baddeleyite-type HfO2, W_i, charge -1, spin 1/2, about C1 symmetry, nucleus: O with 4 Hf at 2.15 to 2.26 Å, 3.03 Å from the atom with the most spin; r2SCAN on HSE06 geometries; quadrupole coupling eQVzz/h of ¹⁷O -0.61 MHz; net spin on the atom (in its Voronoi cell) 0.070 electrons